Calculated properties

| formula | space group | system | method | remark | result | expt. |
|---|---|---|---|---|---|---|
| TiNiSi4 | No. 38 | - | r2SCAN | doubtful: the average over energy may be far from the value at the Fermi level itself, and can even change the other way | D(E) averaged from about 0.2 eV below to about 0.2 eV above EF 0.509 states/eV per atom | - |
| manganese (Mn) | No. 229 | - | PBE | - | D(E) averaged from about 0.2 eV below to about 0.2 eV above EF 2.191 states/eV per atom; Fermi velocity averaged over the Fermi surface 3.119 10⁵ m/s | - |
| Ni4GeSi3 | No. 6 | - | r2SCAN | - | D(E) averaged from about 0.2 eV below to about 0.2 eV above EF 0.240 states/eV per atom | - |
| CsCl-type PdAl | - | under 5 GPa pressure | revPBE | - | D(E) averaged from about 0.2 eV below to about 0.2 eV above EF 0.317 states/eV per atom; Fermi velocity averaged over the Fermi surface 9.920 10⁵ m/s | - |
| TaW2 | No. 139 | - | r2SCAN | - | D(E) averaged from about 0.2 eV below to about 0.2 eV above EF 0.386 states/eV per atom; Fermi velocity averaged over the Fermi surface 7.772 10⁵ m/s | - |
| Co2NiSi6 | Immm | - | RPBE | - | D(E) averaged from about 0.2 eV below to about 0.2 eV above EF 0.207 states/eV per atom | - |
| ZrPtSi2 | No. 26 | -1% strain applied along the [010] axis | PBE | - | D(E) averaged from about 0.2 eV below to about 0.2 eV above EF 0.500 states/eV per atom | - |
| Fe2SbCl | - | 2D form, in the Fe2AsCl lattice | PBEsol | - | D(E) averaged from about 0.2 eV below to about 0.2 eV above EF 0.385 states/eV per atom; spin polarization near the Fermi level 33.18 %; largest atomic spin magnetic moment 2.373 μ_B | - |
| YAgOTe | No. 156 | - | PBEsol | - | D(E) averaged from about 0.2 eV below to about 0.2 eV above EF 0.298 states/eV per atom; Fermi velocity averaged over the Fermi surface 3.106 10⁵ m/s | - |
| ZnSnSbBi | No. 160 | - | PBE | - | D(E) averaged from about 0.2 eV below to about 0.2 eV above EF 0.498 states/eV per atom; Fermi velocity averaged over the Fermi surface 8.411 10⁵ m/s | - |
| TaV2CN2 | No. 38 | - | PBEsol | - | D(E) averaged from about 0.2 eV below to about 0.2 eV above EF 0.606 states/eV per atom | - |
| Y6PbSn | No. 123 | - | PBEsol | - | D(E) averaged from about 0.2 eV below to about 0.2 eV above EF 1.515 states/eV per atom | - |
| LaScSi | No. 139 | - | PBEsol | - | D(E) averaged from about 0.2 eV below to about 0.2 eV above EF 1.239 states/eV per atom | - |
| LuPtSn | No. 189 | in the LaPtSn lattice | rSCAN | - | D(E) averaged from about 0.2 eV below to about 0.2 eV above EF 0.372 states/eV per atom | - |
| V2WTa | Fm-3m | - | vdW-DF | - | D(E) averaged from about 0.2 eV below to about 0.2 eV above EF 1.360 states/eV per atom; Fermi velocity averaged over the Fermi surface 4.469 10⁵ m/s; G_VRH 49.95 GPa; VRH Young's modulus 138.9 GPa; elastic constant C11 300.3 GPa; elastic constant C12 165.7 GPa | - |
| Zr2Ti2CN3 | No. 166 | (0001) plane strained biaxially by +1.5% | r2SCAN | - | D(E) averaged from about 0.2 eV below to about 0.2 eV above EF 0.339 states/eV per atom; strain energy per atom 7.075 meV/atom; mean in-plane stress σ∥ (positive = tensile) 7.088 GPa | - |
| Zn3Cd3Sb4 | No. 111 | under 6 GPa pressure | SCAN | - | D(E) averaged from about 0.2 eV below to about 0.2 eV above EF 0.216 states/eV per atom | - |
| beta-In2Se3 | R-3m | +3% biaxial strain in the (0001) plane | PBE+D4 | - | D(E) averaged from about 0.2 eV below to about 0.2 eV above EF 0.124 states/eV per atom | - |
| MnFePd3Ni3 | No. 47 | - | BLYP | - | D(E) averaged from about 0.2 eV below to about 0.2 eV above EF 0.681 states/eV per atom; spin polarization near the Fermi level -42.27 %; largest atomic spin magnetic moment 3.646 μ_B | - |
| Ti2Ru3RhAl2 | No. 123 | (001) plane strained biaxially by +1% | PBEsol | - | D(E) averaged from about 0.2 eV below to about 0.2 eV above EF 0.359 states/eV per atom; strain energy per atom 3.192 meV/atom; mean in-plane stress σ∥ (positive = tensile) 4.253 GPa | - |
| MoFeB2 | No. 26 | in the CrFeB2 lattice | PBE | - | D(E) averaged from about 0.2 eV below to about 0.2 eV above EF 0.554 states/eV per atom; spin polarization near the Fermi level -37.14 %; largest atomic spin magnetic moment 1.247 μ_B | - |
| NbIr | No. 51 | in the WIr lattice | r2SCAN | - | D(E) averaged from about 0.2 eV below to about 0.2 eV above EF 0.854 states/eV per atom | - |
| HfZr | P-6m2 | - | PBE | - | D(E) averaged from about 0.2 eV below to about 0.2 eV above EF 0.911 states/eV per atom; Fermi velocity averaged over the Fermi surface 3.301 10⁵ m/s | - |
| Pd | Fm-3m | - | optB88-vdW | - | D(E) averaged from about 0.2 eV below to about 0.2 eV above EF 2.226 states/eV per atom; Fermi velocity averaged over the Fermi surface 2.717 10⁵ m/s; G_VRH 43.79 GPa; VRH Young's modulus 121.0 GPa; elastic constant C11 198.5 GPa; elastic constant C12 155.0 GPa | shear modulus 46.1 GPa (fcc), Young's modulus 123 GPa (fcc), C11 224.5 GPa (single crystal), C12 176 GPa (fcc, 298 K) |